Calculated properties

* bare ruthenium(0001), reaction Ru(EtCp)2 → C14H17Ru* + H* (by C-H scission; Ru(EtCp)2 = bis(ethylcyclopentadienyl)ruthenium) at a full inhibitor layer of phenol (bound by phenol → C6H5O* + ½ H2; 2.5 per nm²), less one molecule per cell,, 1.57 nm² surface unit cell: optB88-vdW//r2SCAN+rVV10 (remark: not checked against measurements; an unconfirmed saddle) energy of the transition state with respect to the separated reactants -0.17 eV, energy barrier with respect to the adsorbed state 0.97 eV, transition-state energy difference between the inhibited and uninhibited surfaces (inhibited − uninhibited, each at its best site) 1.50 eV
* amorphous HfO2 with 6.7 OH per nm², reaction O-H* + HfCp(OMe)3 → O-Hf(OMe)3* + CpH (HfCp(OMe)3 = (cyclopentadienyl)trimethoxohafnium) at a full inhibitor layer of butanethiol (bound by BuSH + OH* → C4H9S* + H2O; 3.3 per nm²), less one molecule per cell,, 1.19 nm² cell: ωB97M-V//r2SCAN+rVV10 (remark: not checked against measurements; one patch of a glass that a learned potential made) energy of the transition state with respect to the separated reactants -0.15 eV, energy barrier with respect to the adsorbed state 1.59 eV, transition-state energy difference between the inhibited and uninhibited surfaces (inhibited − uninhibited, each at its best site) 1.36 eV, reaction energy to the adsorbed products, relative to the separated reactants -1.09 eV, reaction energy to the fully separated products, referenced to the separated reactants -0.61 eV
* bare W(110), reaction SiH2(NEt2)2 → SiH2(NEt2)* + NEt2* (SiH2(NEt2)2 = bis(diethylamino)silane) at a full inhibitor layer of butanethiol (bound by BuSH → C4H9S* + ½ H2; 6.1 per nm²), less one molecule per cell,, 1.48 nm² cell: optB88-vdW//r2SCAN+rVV10 (remark: not checked against measurements; the inhibitors move aside, over an unknown barrier; the reference layer relaxed to a lower form; the top may be a constrained point on the way into the layer) energy of the transition state with respect to the separated reactants 2.64 eV, transition-state energy difference between the inhibited and uninhibited surfaces (inhibited − uninhibited, each at its best site) 5.66 eV
* NH/TiN(111) (1 ML, adsorbed at the next-layer N sites), reaction MoF6 → MoF5* + F*, 0.93 nm² surface unit cell: rev-vdW-DF2//r2SCAN+rVV10 (remark: r2SCAN+rVV10 missed its lab check on barriers; a structure isn't fully relaxed) energy of the transition state with respect to the separated reactants -0.31 eV
* model SiOCH: methylated a-SiO2, 2.8 Si-CH3 nm⁻², 1.4 OH nm⁻², reaction Ru(tmm)(CO)3 → Ru(tmm)(CO)2* + CO (Ru(tmm)(CO)3 = tricarbonyl(trimethylenemethane)ruthenium) at a full inhibitor layer of bis(dimethylamino)dimethylsilane (bound by SiMe2(NMe2)2 + H* → SiC4H12N* + C2H7N; 0.7 per nm²), 1.45 nm² surface unit cell: ωB97M-V//r2SCAN+rVV10 (remark: not checked against measurements; a spectator ligand has slipped on or left its metal; from a constrained structure, not a true saddle; one patch of a glass that a learned potential made; the constraint may raise the top; the slab may have a lower form; the true top may be higher) energy of the transition state with respect to the separated reactants 1.59 eV, energy barrier with respect to the adsorbed state 2.22 eV, transition-state energy difference between the inhibited and uninhibited surfaces (inhibited − uninhibited, each at its best site) 0.48 eV
* bare Cu(111), reaction Hf(MeCp)2Me2 → C14H19Hf* + H* (by C-H scission; Hf(MeCp)2Me2 = dimethylbis(methylcyclopentadienyl)hafnium) at a full inhibitor layer of butanethiol (bound by BuSH → C4H9S* + ½ H2; 6.1 per nm²), 1.48 nm² cell: optB88-vdW//r2SCAN+rVV10 (remark: not checked against measurements; a surface atom is drawn up, over an unknown barrier; from a constrained structure, not a true saddle) energy of the transition state with respect to the separated reactants 3.12 eV, energy barrier with respect to the adsorbed state 3.80 eV, transition-state energy difference between the inhibited and uninhibited surfaces (inhibited − uninhibited, each at its best site) 2.63 eV